Q: What does r²SCAN give for SnZr$_{3}$ (Pm$\bar{3}$m)?
A: The energy of formation is -0.39 eV per atom.

Q: What does r²SCAN give for Heusler GeMnRh$_{2}$ (Fm$\bar{3}$m)?
A: The energy of formation is -0.59 eV per atom.